PET-MAD-S 1.6 (machine-learned potential) gives CaAg2GeS4 (space group I-42m) (remark: without LO-TO splitting) a highest optical phonon frequency at Γ of 378 cm⁻¹.

GGA-PBEsol gives MnZnF4 (space group C2/c) (remark: without LO-TO splitting) a highest optical phonon frequency at Γ of 482 cm⁻¹.

GGA-PBEsol gives Ti2Cu7 (space group Fmmm) (remark: without LO-TO splitting) a highest optical phonon frequency at Γ of 397 cm⁻¹.

PET-OMat-S (machine-learned potential) gives Hf2FeCo6 (space group C2/m) (remark: without LO-TO splitting) a highest optical phonon frequency at Γ of 351 cm⁻¹.

PET-OMAD-S (machine-learned potential) predicts that Pb4Sn2S3Te3 (space group P3m1) (remark: without LO-TO splitting) has a highest optical phonon frequency at Γ of 210 cm⁻¹.

SevenNet-l3i5 (machine-learned potential) predicts that Ga4SiC4 (space group P6_3mc) (remark: without LO-TO splitting) has a highest optical phonon frequency at Γ of 752 cm⁻¹.

r²SCAN gives WTaCo3Ir (space group R3m) (remark: without LO-TO splitting) a highest optical phonon frequency at Γ of 378 cm⁻¹.

PET-OMat-S (machine-learned potential) gives Nb2TaIrO8 (space group Imm2) (remark: without LO-TO splitting) a highest optical phonon frequency at Γ of 723 cm⁻¹.

GGA-PBEsol gives LiLaSe2 (space group R-3m) (remark: without LO-TO splitting) a highest optical phonon frequency at Γ of 244 cm⁻¹.

GGA-PBEsol gives Tl2AlF6 (space group C2/m) (remark: without LO-TO splitting) a highest optical phonon frequency at Γ of 551 cm⁻¹.

MACE-MPA-0 (machine-learned potential) predicts that FeCoNi2B4 (space group Pm) (remark: without LO-TO splitting) has a highest optical phonon frequency at Γ of 719 cm⁻¹.

GGA-PBEsol predicts that a freestanding sheet of NbS2 (+2% in-plane uniaxial strain perpendicular to the shortest lattice vector, other dimensions fixed) (remark: without LO-TO splitting) has a highest optical phonon frequency at Γ of 398 cm⁻¹.

GGA-PBEsol predicts that Na2Ta2Se3S (space group P3m1) (remark: without LO-TO splitting) has a highest optical phonon frequency at Γ of 368 cm⁻¹.

GGA-PBEsol gives BaLi2HfSe4 (space group I-42m) (remark: without LO-TO splitting) a highest optical phonon frequency at Γ of 306 cm⁻¹.

PET-OMAD-S (machine-learned potential) predicts that Mg2Zn4Se5Te (space group Cm) (remark: without LO-TO splitting) has a highest optical phonon frequency at Γ of 304 cm⁻¹.

MACE-MPA-0 (machine-learned potential) predicts that Pd4AgGa (space group Cmmm) (remark: without LO-TO splitting) has a highest optical phonon frequency at Γ of 196 cm⁻¹.

SevenNet-l3i5 (machine-learned potential) gives KSbF6 (space group R-3) (on the lattice of KUF6) (remark: without LO-TO splitting) a highest optical phonon frequency at Γ of 607 cm⁻¹.

MACE-MPA-0 (machine-learned potential) gives Fe3Ir2PdNi6 (space group Pmm2) (remark: without LO-TO splitting) a highest optical phonon frequency at Γ of 250 cm⁻¹.

GGA-PBEsol gives Nb2Ag (space group Fmmm) (remark: without LO-TO splitting) a highest optical phonon frequency at Γ of 199 cm⁻¹.

SevenNet-0 (machine-learned potential) predicts that NaScBi2O6 (space group R3) (remark: without LO-TO splitting) has a highest optical phonon frequency at Γ of 497 cm⁻¹.

PET-OMAD-S (machine-learned potential) predicts that PdLi4 (space group Immm) (remark: without LO-TO splitting) has a highest optical phonon frequency at Γ of 440 cm⁻¹.

GGA-PBEsol predicts that B2 CuSc (remark: without LO-TO splitting) has a highest optical phonon frequency at Γ of 194 cm⁻¹.

MACE-MPA-0 (machine-learned potential) predicts that Pd4Mn5 (space group Immm) (remark: not the ground state; without LO-TO splitting) has a highest optical phonon frequency at Γ of 199 cm⁻¹.

HISS gives HfTiNbSn (space group P4mm) (remark: without LO-TO splitting) a highest optical phonon frequency at Γ of 266 cm⁻¹.